Relaxed structures from a DFT study of one Ga atom on free-standing monolayer h-BN with a 21.8° tilt boundary of pentagons and heptagons, with N-N bonds

They can include metastable forms and reference structures, such as a clean host or a free molecule. Learned potentials proposed many of the starting structures, and made any amorphous part.

A slab (B48GaN48, net moment 1 μB), relaxed in r2SCAN+rVV10:
97
Lattice="13.253 0 0 0 19.338 0 0 0 14" pbc="T T F"
N 2.931 0.007 5.587
N 9.557 0.008 5.573
B 3.794 1.112 5.74
B 3.794 18.235 5.694
N 5.167 18.628 5.749
B 8.161 0.004 5.84
N 5.167 0.719 5.778
B 10.406 1.108 5.807
B 10.407 18.237 5.76
B 1.54 0.003 5.861
N 11.785 0.713 5.926
N 3.303 16.941 5.905
N 9.927 16.939 5.928
N 11.785 18.629 5.896
N 0.973 1.363 6.042
N 7.594 1.363 6.026
B 6.184 1.684 6.027
N 3.304 2.397 5.997
N 9.927 2.399 6.022
B 6.184 17.656 5.97
N 0.973 17.977 5.994
N 7.594 17.977 5.978
B 12.823 1.683 6.12
B 1.881 16.814 6.07
B 8.499 16.814 6.068
B 12.824 17.654 6.061
B 1.88 2.522 6.155
B 8.499 2.523 6.153
N 5.69 3.057 6.249
B 4.278 15.931 6.185
B 10.903 15.934 6.225
N 5.69 16.277 6.155
N 12.317 16.282 6.217
N 12.317 3.051 6.314
B 4.278 3.403 6.289
B 10.903 3.399 6.329
N 8.032 15.479 6.348
B 6.62 15.203 6.404
B 13.252 15.204 6.439
N 1.409 15.482 6.363
N 1.409 3.85 6.47
N 8.032 3.854 6.454
B 6.62 4.129 6.509
B 13.251 4.128 6.546
N 3.797 14.616 6.516
N 10.423 14.617 6.537
N 3.797 4.715 6.628
N 10.423 4.714 6.65
B 2.362 14.414 6.596
B 8.986 14.415 6.597
B 2.362 4.917 6.708
B 8.986 4.917 6.707
N 6.153 13.862 6.699
N 12.78 13.864 6.724
N 6.152 5.469 6.806
N 12.78 5.467 6.833
B 4.747 13.553 6.765
B 11.375 13.554 6.786
B 4.747 5.78 6.869
B 11.375 5.778 6.891
B 0.462 12.81 7.01
B 7.086 12.81 6.996
N 1.882 13.108 6.955
N 8.508 13.108 6.951
N 1.883 6.225 7.063
N 8.508 6.226 7.057
B 0.462 6.524 7.107
B 7.086 6.524 7.092
N 4.284 12.217 7.078
N 10.911 12.218 7.091
N 4.284 7.12 7.163
N 10.91 7.119 7.176
B 2.857 12.088 7.248
B 2.857 7.252 7.334
B 9.482 7.252 7.336
B 5.193 8.264 7.33
B 11.821 8.264 7.343
B 5.193 11.077 7.28
B 11.82 11.077 7.292
N 6.603 11.462 7.306
N 13.23 11.461 7.318
B 9.482 12.088 7.251
N 6.603 7.879 7.372
N 13.23 7.879 7.385
N 4.644 9.673 7.439
N 11.271 9.673 7.449
B 7.598 10.505 7.646
B 0.975 8.846 7.689
B 7.599 8.846 7.68
B 3.204 9.676 7.67
B 9.829 9.676 7.673
B 0.974 10.505 7.654
N 2.373 10.852 7.703
N 8.996 10.852 7.702
N 2.373 8.501 7.755
N 8.997 8.501 7.753
Ga 11.628 19.297 8.427

A slab (B48GaN48, net moment 1 μB), relaxed in r2SCAN+rVV10:
97
Lattice="13.253 0 0 0 19.338 0 0 0 14" pbc="T T F"
N 2.921 0.008 5.502
N 9.544 0.007 5.547
N 5.156 0.719 5.744
N 11.784 0.719 5.718
B 3.783 1.111 5.696
B 10.409 1.111 5.701
B 3.783 18.237 5.658
B 10.409 18.236 5.663
N 5.156 18.627 5.719
N 11.784 18.629 5.695
B 8.154 0.003 5.836
B 1.549 0.003 5.859
N 9.919 16.949 5.916
N 3.29 16.953 5.929
N 7.583 1.359 6.026
B 6.173 1.679 6.02
N 3.29 2.386 6.006
N 9.919 2.39 5.994
B 6.173 17.661 5.97
B 12.79 17.671 6.013
N 0.958 17.991 6.049
N 7.583 17.981 5.985
N 0.958 1.348 6.09
B 12.789 1.668 6.063
B 8.493 2.515 6.148
B 1.873 16.823 6.121
B 8.493 16.822 6.076
B 1.873 2.513 6.194
B 4.266 15.943 6.215
B 10.892 15.943 6.218
N 5.678 16.285 6.171
N 12.304 16.292 6.207
N 5.678 3.05 6.253
N 12.304 3.042 6.29
B 4.267 3.391 6.305
B 10.892 3.391 6.309
B 6.611 15.212 6.423
N 1.397 15.497 6.415
N 8.023 15.488 6.365
N 1.397 3.835 6.508
N 8.023 3.844 6.459
B 6.611 4.12 6.516
N 10.412 14.627 6.546
B 13.235 15.22 6.463
B 13.235 4.111 6.556
N 10.412 4.704 6.646
B 2.35 14.426 6.637
B 8.976 14.423 6.608
N 3.785 14.63 6.555
N 3.785 4.701 6.654
B 2.351 4.905 6.735
B 8.976 4.909 6.707
N 6.141 13.872 6.719
N 12.768 13.877 6.746
N 6.142 5.46 6.814
N 12.768 5.454 6.841
B 4.736 13.563 6.79
B 11.362 13.564 6.796
B 4.737 5.77 6.882
B 11.362 5.769 6.889
B 0.449 12.82 7.026
B 7.075 12.816 7.004
N 1.87 13.117 6.98
N 8.496 13.114 6.958
N 1.871 6.216 7.074
N 8.497 6.219 7.052
B 0.449 6.514 7.111
B 7.075 6.518 7.089
N 4.272 12.224 7.092
N 10.899 12.223 7.092
N 4.272 7.113 7.166
N 10.899 7.113 7.166
B 9.471 12.092 7.248
B 2.845 7.247 7.331
B 9.471 7.247 7.322
B 5.182 8.261 7.324
B 11.809 8.26 7.33
B 5.182 11.08 7.281
B 11.808 11.08 7.287
N 6.591 11.465 7.305
N 13.218 11.467 7.317
B 2.845 12.092 7.258
N 6.591 7.876 7.362
N 13.218 7.874 7.374
N 4.634 9.672 7.431
N 11.261 9.672 7.434
B 0.961 10.504 7.639
B 7.587 10.504 7.632
N 2.361 8.5 7.735
N 8.986 8.5 7.729
B 0.962 8.844 7.668
B 7.588 8.845 7.661
B 3.192 9.674 7.655
B 9.818 9.674 7.653
N 2.36 10.85 7.692
N 8.986 10.85 7.686
Ga 0.805 19.317 8.498

A slab (B48GaN48, net moment 1 μB), relaxed in r2SCAN+rVV10:
97
Lattice="13.253 0 0 0 19.338 0 0 0 14" pbc="T T F"
Ga 2.132 19.218 4.747
N 2.926 19.327 7.001
N 9.549 19.328 7.13
B 3.793 1.102 7.205
B 3.794 18.215 7.199
B 1.489 19.33 7.217
N 5.158 0.703 7.303
N 11.787 0.704 7.296
B 10.414 1.096 7.259
B 10.414 18.221 7.251
N 5.158 18.614 7.301
N 11.787 18.612 7.291
B 8.156 19.327 7.395
N 0.958 1.362 7.518
B 6.177 1.671 7.546
B 12.804 1.676 7.529
N 3.294 2.384 7.46
N 9.92 2.383 7.502
N 3.294 16.931 7.45
N 9.92 16.932 7.486
B 6.177 17.645 7.538
B 12.803 17.639 7.517
N 0.959 17.954 7.505
N 7.585 1.348 7.558
B 1.863 2.51 7.632
B 1.864 16.805 7.619
B 8.496 16.806 7.641
N 7.585 17.967 7.551
B 8.495 2.508 7.656
N 5.68 3.044 7.745
N 12.306 3.049 7.744
N 5.681 16.271 7.732
N 12.306 16.265 7.726
B 4.268 3.389 7.77
B 10.895 3.392 7.782
B 4.268 15.925 7.757
B 10.895 15.922 7.763
N 1.399 3.841 7.941
N 8.024 3.841 7.946
N 1.399 15.474 7.926
N 8.024 15.473 7.928
B 6.613 4.117 8.001
B 13.238 4.118 7.998
B 6.613 15.197 7.985
B 13.239 15.196 7.981
N 3.787 4.701 8.111
N 10.413 4.706 8.113
N 3.787 14.613 8.095
N 10.413 14.607 8.093
B 2.351 4.906 8.183
B 8.978 4.908 8.185
B 2.351 14.409 8.167
B 8.978 14.406 8.166
N 6.143 5.457 8.294
N 12.77 5.459 8.294
B 4.738 13.548 8.341
B 11.365 13.545 8.338
N 6.143 13.857 8.278
N 12.77 13.855 8.277
B 4.738 5.767 8.355
B 11.364 5.77 8.355
N 1.872 6.214 8.537
N 8.498 6.215 8.536
N 1.873 13.101 8.522
N 8.498 13.099 8.519
B 0.451 6.513 8.58
B 7.077 6.513 8.579
N 4.274 12.209 8.642
N 10.901 12.207 8.641
B 0.451 12.802 8.566
B 7.077 12.802 8.564
N 4.274 7.106 8.653
N 10.9 7.108 8.654
B 2.846 7.238 8.818
B 9.473 7.239 8.819
B 5.183 8.25 8.834
B 11.81 8.251 8.836
B 5.184 11.065 8.827
B 11.81 11.065 8.828
B 2.847 12.077 8.807
B 9.473 12.076 8.806
N 6.593 7.866 8.87
N 13.22 7.866 8.871
N 6.593 11.45 8.86
N 13.22 11.45 8.862
N 4.635 9.658 8.962
N 11.261 9.658 8.965
B 0.964 8.829 9.189
B 7.589 8.829 9.189
B 3.194 9.659 9.19
B 9.82 9.659 9.192
B 0.964 10.488 9.185
B 7.589 10.488 9.184
N 2.362 10.835 9.244
N 8.988 10.834 9.245
N 2.362 8.483 9.25
N 8.988 8.483 9.253

A slab (B48GaN48, net moment 1 μB), relaxed in r2SCAN+rVV10:
97
Lattice="13.253 0 0 0 19.338 0 0 0 14" pbc="T T F"
Ga 12.15 0.007 4.746
N 2.939 0 7.143
N 9.559 0 7.162
N 11.808 0.718 7.226
B 10.419 1.109 7.223
B 10.419 18.228 7.22
N 11.808 18.62 7.222
N 5.175 0.714 7.326
B 3.802 1.106 7.277
B 3.802 18.232 7.277
N 5.175 18.624 7.327
B 1.545 0 7.395
B 8.167 0 7.418
B 12.83 1.689 7.52
N 3.311 2.393 7.518
N 9.937 2.395 7.48
N 3.311 16.945 7.519
N 9.937 16.943 7.478
B 12.83 17.649 7.519
N 0.978 1.361 7.575
N 7.601 1.362 7.566
B 6.191 1.682 7.557
B 8.51 2.52 7.648
B 8.51 16.818 7.649
B 6.191 17.655 7.558
N 0.978 17.977 7.575
N 7.601 17.976 7.566
B 1.888 2.52 7.667
N 12.327 3.056 7.727
N 12.326 16.282 7.726
B 1.887 16.819 7.669
N 5.698 3.058 7.755
B 4.286 3.403 7.79
B 10.912 3.404 7.759
B 4.286 15.935 7.792
B 10.912 15.934 7.759
N 5.698 16.28 7.756
N 1.416 3.854 7.944
N 8.043 3.853 7.937
N 1.416 15.484 7.945
N 8.043 15.485 7.938
B 0.005 4.131 7.989
B 6.63 4.13 7.999
B 0.005 15.207 7.99
B 6.63 15.208 8
N 3.805 4.718 8.114
N 10.433 4.717 8.094
N 3.805 14.62 8.117
N 10.433 14.622 8.095
B 2.37 4.921 8.182
B 8.996 4.92 8.17
B 2.37 14.418 8.184
B 8.996 14.418 8.171
N 6.162 5.471 8.291
N 12.788 5.47 8.281
B 11.383 5.782 8.34
B 11.383 13.557 8.341
N 6.162 13.867 8.293
N 12.788 13.868 8.282
B 4.756 5.782 8.354
B 4.756 13.556 8.356
N 1.89 6.229 8.53
N 8.518 6.228 8.524
N 1.89 13.11 8.532
N 8.518 13.111 8.526
B 0.469 6.526 8.571
B 7.096 6.526 8.573
N 10.919 7.12 8.641
N 10.919 12.219 8.642
B 0.469 12.812 8.572
B 7.096 12.812 8.574
N 4.293 7.12 8.653
N 4.293 12.218 8.655
B 2.865 7.251 8.817
B 9.492 7.251 8.808
B 5.202 8.263 8.836
B 11.829 8.262 8.827
B 5.202 11.075 8.837
B 11.829 11.076 8.828
B 2.865 12.087 8.818
B 9.492 12.087 8.809
N 6.612 7.878 8.869
N 13.238 7.877 8.865
N 6.612 11.46 8.869
N 13.238 11.461 8.865
N 4.653 9.669 8.971
N 11.28 9.669 8.96
N 9.008 8.493 9.247
B 0.981 8.839 9.189
B 7.609 8.839 9.189
B 3.212 9.669 9.198
B 9.839 9.669 9.189
B 0.981 10.499 9.19
B 7.609 10.498 9.189
N 9.008 10.845 9.247
N 2.379 8.493 9.254
N 2.379 10.844 9.254

A slab (B48GaN48, net moment 1 μB), relaxed in r2SCAN+rVV10:
97
Lattice="13.253 0 0 0 19.338 0 0 0 14" pbc="T T F"
N 2.37 10.844 4.749
N 2.37 8.493 4.75
N 8.998 8.492 4.757
B 0.972 8.839 4.815
B 7.6 8.839 4.816
B 3.202 9.668 4.806
B 9.83 9.668 4.815
B 0.972 10.498 4.814
B 7.6 10.498 4.816
N 8.998 10.844 4.756
N 4.643 9.668 5.034
N 11.27 9.668 5.044
N 6.603 7.878 5.138
N 13.229 7.878 5.14
N 6.603 11.459 5.137
N 13.229 11.46 5.139
B 2.855 7.252 5.189
B 9.482 7.251 5.198
B 5.193 8.263 5.17
B 11.819 8.262 5.178
B 5.193 11.074 5.169
B 11.819 11.075 5.177
B 2.855 12.086 5.187
B 9.482 12.086 5.196
B 0.46 6.526 5.435
B 7.087 6.526 5.435
N 4.283 7.121 5.353
N 10.91 7.12 5.365
N 4.283 12.216 5.352
N 10.91 12.218 5.363
B 0.46 12.811 5.433
B 7.087 12.811 5.433
N 1.88 6.229 5.476
N 8.508 6.228 5.484
N 1.88 13.108 5.473
N 8.508 13.109 5.481
N 6.152 5.472 5.718
N 12.779 5.471 5.725
B 4.747 5.783 5.653
B 11.373 5.782 5.667
B 4.747 13.555 5.651
B 11.373 13.555 5.664
N 6.152 13.865 5.715
N 12.779 13.867 5.722
B 2.36 4.921 5.824
B 8.986 4.921 5.839
B 2.36 14.416 5.822
B 8.986 14.417 5.835
N 3.796 4.719 5.892
N 10.423 4.718 5.914
N 3.796 14.618 5.89
N 10.423 14.62 5.909
B 6.62 4.131 6.01
B 13.249 4.132 6.015
B 6.62 15.207 6.006
B 13.249 15.206 6.012
N 1.406 3.855 6.06
N 8.033 3.854 6.071
N 1.406 15.483 6.058
N 8.033 15.483 6.067
B 4.277 3.403 6.215
B 10.902 3.405 6.246
B 4.277 15.934 6.212
B 10.903 15.933 6.241
N 5.689 16.279 6.248
B 1.878 2.519 6.333
N 5.688 3.058 6.251
N 12.317 3.056 6.276
N 12.317 16.282 6.272
B 1.878 16.818 6.332
N 0.968 1.361 6.423
N 7.591 1.362 6.438
B 6.182 1.683 6.447
B 8.5 2.52 6.357
B 8.5 16.818 6.353
B 6.182 17.655 6.445
N 0.968 17.976 6.424
N 7.591 17.976 6.435
B 12.821 1.689 6.479
N 3.301 2.393 6.483
N 9.927 2.395 6.524
N 3.301 16.944 6.482
N 9.927 16.943 6.518
B 12.821 17.649 6.477
B 1.536 -0.001 6.601
B 8.157 0 6.581
N 5.165 0.714 6.673
B 3.792 1.105 6.721
B 3.792 18.232 6.72
N 5.165 18.624 6.672
N 9.55 0 6.83
N 11.798 0.718 6.77
B 10.41 1.109 6.775
B 10.41 18.229 6.77
N 11.798 18.62 6.767
N 2.929 -0.001 6.85
Ga 12.119 0.014 9.251

A slab (B48GaN48, net moment 1 μB), relaxed in r2SCAN+rVV10:
97
Lattice="13.253 0 0 0 19.338 0 0 0 14" pbc="T T F"
N 2.379 8.488 5.009
N 8.984 8.491 4.991
B 0.98 8.836 5.027
B 9.819 9.666 5.009
B 0.981 10.495 4.996
B 7.588 10.497 5.042
N 2.38 10.841 4.963
N 8.984 10.84 4.95
B 7.588 8.835 5.069
B 3.209 9.666 5.055
N 11.267 9.668 5.191
N 13.229 11.469 5.247
N 13.229 7.87 5.307
B 11.815 8.25 5.319
N 4.648 9.668 5.285
B 11.816 11.089 5.275
N 6.598 11.476 5.328
B 9.473 12.11 5.291
B 2.859 7.24 5.437
B 9.473 7.23 5.361
N 6.597 7.863 5.38
B 5.191 8.254 5.424
B 5.192 11.085 5.383
B 2.86 12.101 5.362
N 10.906 12.247 5.408
N 10.905 7.096 5.481
N 4.285 12.236 5.543
B 0.462 12.83 5.501
N 8.5 13.148 5.542
N 8.5 6.197 5.631
B 0.462 6.515 5.591
B 7.081 6.502 5.639
N 4.284 7.107 5.616
B 7.081 12.842 5.56
N 1.884 13.136 5.594
B 11.367 5.747 5.75
N 1.883 6.21 5.692
B 11.367 13.6 5.654
N 12.778 13.895 5.71
N 12.778 5.454 5.814
B 4.749 13.583 5.823
B 8.978 4.878 5.949
N 6.154 5.442 5.942
B 4.748 5.763 5.912
N 6.154 13.904 5.853
B 8.978 14.469 5.854
N 10.411 14.674 5.884
N 10.411 4.675 5.986
B 2.361 14.44 5.985
B 2.36 4.908 6.087
N 3.797 14.645 6.079
B 13.248 15.213 6.068
B 6.626 15.252 6.14
N 8.039 15.542 6.131
N 8.038 3.804 6.218
B 6.625 4.094 6.226
B 13.247 4.135 6.17
N 3.796 4.702 6.179
N 1.401 15.495 6.255
B 10.888 15.967 6.298
N 12.307 16.248 6.348
N 12.306 3.099 6.444
B 10.887 3.38 6.393
N 1.4 3.851 6.355
B 4.276 15.956 6.444
N 5.694 3.031 6.537
B 4.275 3.388 6.531
N 5.694 16.311 6.461
B 8.522 16.862 6.499
B 8.522 2.479 6.567
N 9.941 2.343 6.74
B 1.852 16.806 6.682
N 9.943 16.998 6.665
B 6.199 17.682 6.72
N 7.625 18.005 6.734
N 7.624 1.331 6.772
B 6.199 1.655 6.765
B 1.851 2.533 6.759
N 3.286 16.941 6.793
N 3.286 2.397 6.868
N 5.155 0.711 7.015
N 0.899 1.404 7.031
N 0.901 17.928 6.982
B 3.776 18.229 7.047
N 5.156 18.62 6.993
B 8.25 19.334 7.005
B 3.776 1.102 7.083
B 12.757 17.417 7.083
B 1.47 19.333 7.103
B 12.755 1.913 7.15
N 2.9 19.332 7.207
B 10.445 18.11 7.42
B 10.443 1.211 7.464
N 9.636 19.328 7.493
N 11.782 17.982 7.947
N 11.778 1.327 8
Ga 12.452 19.303 9.05

A slab (B48GaN48, net moment 1 μB), relaxed in r2SCAN+rVV10:
97
Lattice="13.253 0 0 0 19.338 0 0 0 14" pbc="T T F"
N 2.408 8.536 5.104
N 8.993 8.518 5.22
B 1.002 8.879 5.157
N 8.967 10.874 5.235
B 7.598 8.864 5.318
B 3.222 9.714 5.273
B 9.813 9.699 5.263
B 0.985 10.534 5.256
B 7.571 10.529 5.333
N 2.384 10.891 5.273
N 11.262 9.692 5.449
B 2.899 7.285 5.52
N 13.25 7.914 5.45
B 11.831 8.286 5.538
B 9.495 7.263 5.614
N 6.622 7.886 5.63
B 5.215 8.284 5.637
N 4.652 9.699 5.554
B 11.802 11.095 5.619
N 13.22 11.464 5.618
B 0.496 6.572 5.749
N 4.319 7.127 5.739
N 10.927 7.133 5.738
N 6.578 11.495 5.685
B 9.443 12.121 5.667
N 1.925 6.264 5.778
B 5.178 11.109 5.757
B 2.845 12.101 5.828
N 10.876 12.232 5.828
N 8.538 6.221 5.903
B 7.12 6.523 5.879
B 4.801 5.785 6.046
N 4.265 12.239 6.034
B 7.042 12.851 5.994
N 8.459 13.144 5.974
N 6.203 5.45 6.145
N 12.815 5.537 6.088
B 11.396 5.799 6.055
B 0.443 12.777 6.053
B 2.425 4.992 6.217
N 1.862 13.088 6.184
N 3.855 4.726 6.293
B 9.022 4.911 6.274
B 11.326 13.533 6.261
N 10.453 4.722 6.353
B 4.712 13.576 6.405
N 12.742 13.777 6.418
N 6.115 13.896 6.382
B 8.921 14.431 6.407
B 6.687 4.103 6.471
B 0.048 4.263 6.528
N 8.101 3.82 6.555
N 1.469 3.998 6.604
N 10.348 14.581 6.551
B 4.352 3.427 6.714
B 2.328 14.341 6.737
B 6.572 15.237 6.719
N 7.988 15.512 6.713
N 5.755 3.033 6.752
B 10.931 3.442 6.82
N 3.759 14.611 6.796
N 12.365 3.258 6.934
B 8.584 2.493 6.955
B 13.197 14.986 7.045
N 7.672 1.337 7.149
B 6.238 1.652 7.077
B 1.968 2.77 7.118
N 5.639 16.296 7.096
N 10.012 2.361 7.163
N 3.371 2.483 7.151
N 1.357 15.295 7.21
B 10.789 15.773 7.202
B 4.212 15.941 7.191
B 8.478 16.81 7.151
B 6.152 17.675 7.288
N 7.592 17.995 7.285
N 5.16 0.724 7.359
B 3.814 1.185 7.487
N 12.186 15.873 7.519
N 9.875 16.863 7.493
N 5.095 18.632 7.517
B 8.276 19.327 7.456
N 1.042 1.797 7.632
B 12.848 2.071 7.556
N 3.223 16.915 7.673
B 10.544 1.14 7.759
B 1.786 16.565 7.802
B 3.703 18.261 7.775
N 2.904 0.139 7.914
N 9.678 19.308 7.906
B 1.579 0.571 8.11
N 11.952 1.123 8.072
B 10.392 18.037 8.162
B 12.588 16.944 8.344
N 0.741 17.305 8.46
Ga 12.991 19.095 8.84
N 11.622 17.861 8.895

A slab (B48GaN48, net moment 1 μB), relaxed in r2SCAN+rVV10:
97
Lattice="13.253 0 0 0 19.338 0 0 0 14" pbc="T T F"
Ga 12.448 19.326 4.957
N 11.779 1.336 6.026
N 11.781 17.992 6.044
N 9.636 19.334 6.515
B 10.444 1.216 6.559
B 10.444 18.115 6.575
N 2.9 19.336 6.797
B 1.47 -0.002 6.903
B 3.776 1.105 6.931
B 12.756 1.915 6.88
B 12.756 17.42 6.903
B 3.776 18.231 6.946
B 8.25 -0.002 7.002
N 5.156 0.713 6.995
N 0.9 1.405 6.991
N 0.9 17.93 7.009
N 5.156 18.622 7.004
N 7.624 1.332 7.247
N 3.286 2.398 7.158
N 3.286 16.941 7.188
B 6.199 1.655 7.253
N 9.942 2.341 7.295
B 1.852 2.533 7.27
B 1.852 16.806 7.3
N 9.942 16.997 7.321
B 6.199 17.683 7.271
N 7.625 18.006 7.261
B 8.522 2.478 7.463
N 5.694 3.03 7.49
B 4.275 3.387 7.498
B 4.276 15.954 7.533
N 5.694 16.31 7.52
B 8.522 16.861 7.488
N 12.306 3.095 7.597
B 10.887 3.376 7.649
N 12.307 16.246 7.631
N 1.401 3.848 7.683
N 1.401 15.493 7.721
B 10.888 15.965 7.682
N 8.039 3.801 7.817
B 6.625 4.092 7.805
B 6.625 15.249 7.839
N 8.039 15.54 7.85
B 13.248 4.131 7.871
N 3.797 4.7 7.854
B 2.36 4.905 7.949
N 3.797 14.642 7.894
B 13.248 15.21 7.909
B 2.36 14.437 7.988
N 10.411 4.67 8.057
B 8.978 4.875 8.09
N 6.154 5.44 8.088
B 4.749 5.761 8.118
N 6.154 13.901 8.123
B 8.978 14.467 8.125
N 10.411 14.672 8.094
N 12.778 5.449 8.229
B 4.749 13.58 8.153
B 11.367 5.743 8.29
N 1.883 6.208 8.344
B 11.367 13.598 8.325
N 12.778 13.892 8.267
N 8.5 6.194 8.404
B 0.462 6.512 8.445
B 7.081 6.5 8.391
N 4.285 7.106 8.41
N 4.285 12.234 8.437
B 7.082 12.84 8.42
N 1.884 13.133 8.381
N 8.5 13.146 8.437
B 0.462 12.828 8.478
N 10.906 7.094 8.552
B 2.86 7.239 8.591
N 6.598 7.863 8.64
B 5.192 8.254 8.592
B 5.192 11.085 8.607
B 2.86 12.1 8.619
N 10.906 12.246 8.578
B 9.473 7.229 8.669
N 13.229 7.869 8.72
B 11.815 8.25 8.704
N 4.648 9.668 8.719
B 11.816 11.089 8.72
N 6.598 11.475 8.659
N 13.229 11.469 8.742
B 9.473 12.109 8.695
N 11.268 9.668 8.818
B 7.588 8.837 8.945
N 2.38 8.491 9.013
N 8.984 8.493 9.03
B 0.981 8.838 8.991
B 3.21 9.667 8.95
B 9.819 9.668 8.998
B 0.981 10.497 9.001
B 7.588 10.499 8.954
N 2.38 10.844 9.028
N 8.984 10.842 9.043

A slab (B48GaN48, net moment 1 μB), relaxed in r2SCAN+rVV10:
97
Lattice="13.253 0 0 0 19.338 0 0 0 14" pbc="T T F"
N 2.927 0.007 5.502
N 9.549 0.007 5.547
N 5.162 0.723 5.731
N 11.79 0.721 5.705
B 3.789 1.113 5.675
B 10.414 1.114 5.68
B 3.789 18.24 5.679
B 10.414 18.239 5.684
N 5.162 18.63 5.733
N 11.79 18.632 5.708
B 8.159 0.007 5.837
B 1.555 0.007 5.858
N 7.589 1.366 6.005
B 6.178 1.686 5.993
B 12.795 1.675 6.036
N 3.295 2.394 5.963
N 9.924 2.397 5.952
N 3.295 16.96 5.972
N 9.924 16.956 5.959
B 6.178 17.668 5.998
B 12.795 17.678 6.039
N 7.589 17.988 6.008
N 0.964 1.355 6.067
B 8.499 2.523 6.11
B 8.498 16.83 6.116
N 0.963 17.998 6.07
B 1.878 2.522 6.154
N 5.684 3.059 6.209
N 12.31 3.052 6.245
N 5.684 16.295 6.217
B 1.878 16.832 6.161
B 4.272 3.402 6.256
B 10.897 3.401 6.26
B 4.272 15.953 6.265
B 10.897 15.953 6.267
N 12.31 16.302 6.251
N 8.028 3.855 6.409
N 8.028 15.499 6.416
N 1.403 3.846 6.458
B 6.616 4.131 6.466
B 13.241 4.123 6.506
B 6.616 15.223 6.474
B 13.241 15.231 6.513
N 1.403 15.508 6.465
N 3.791 4.713 6.601
N 10.417 4.715 6.592
N 3.791 14.641 6.61
N 10.417 14.639 6.6
B 2.356 4.917 6.682
B 8.981 4.92 6.654
B 2.356 14.438 6.691
B 8.981 14.434 6.662
N 6.147 5.471 6.764
N 12.774 5.466 6.79
B 4.742 5.781 6.833
B 11.368 5.779 6.839
B 4.742 13.573 6.841
B 11.368 13.575 6.846
N 6.147 13.883 6.772
N 12.774 13.888 6.797
N 1.876 6.226 7.023
N 8.502 6.23 7.002
B 7.081 6.528 7.045
N 1.876 13.128 7.031
N 8.502 13.124 7.009
B 0.454 6.524 7.066
N 4.278 7.121 7.127
N 10.905 7.122 7.127
N 4.278 12.232 7.134
N 10.905 12.232 7.132
B 0.454 12.829 7.073
B 7.081 12.826 7.052
B 2.851 7.254 7.293
B 9.476 7.255 7.283
N 6.597 7.882 7.332
N 13.224 7.88 7.344
B 5.187 8.267 7.302
B 11.814 8.267 7.308
B 5.187 11.086 7.306
B 11.814 11.087 7.311
N 6.597 11.471 7.337
N 13.224 11.473 7.349
B 2.851 12.1 7.299
B 9.476 12.099 7.289
N 4.639 9.677 7.433
N 11.266 9.677 7.436
B 7.593 8.847 7.647
B 7.593 10.506 7.65
N 2.366 8.501 7.713
N 8.991 8.501 7.708
B 0.967 8.846 7.654
B 3.198 9.676 7.657
B 9.824 9.676 7.655
B 0.967 10.507 7.657
N 2.366 10.851 7.718
N 8.991 10.852 7.712
Ga 0.812 0.028 8.498
